With r²SCAN+rVV10, we obtain for the reaction Mg-O-H* + ZnEt2 → Mg-O-ZnEt* + C2H6 (next cycle's ligand exchange; following O-H* + MgCp2 → O-Mg(C5H5)* + CpH and then O-Mg(C5H5)* + H2O → O-Mg(OH)* + CpH; the grafted Mg is bonded to two O and one OH of the surface) on α-cristobalite SiO2(101) with a single-silanol density of 4.9 nm⁻² (simulation box cross-sectional area: 1.63 nm2) (remark: other bonds change too; the starting surface has a lower form) a H-C distance at the transition state (a bond that the reaction forms) of 1.50 Å, a Zn-O distance at the transition state (a bond that the reaction forms) of 2.68 Å, a O-H distance at the transition state (a bond that the reaction breaks) of 1.18 Å, a Zn-C distance at the transition state (a bond that the reaction breaks) of 2.11 Å and a lower bound on the transition state's imaginary frequency of 774 cm-1.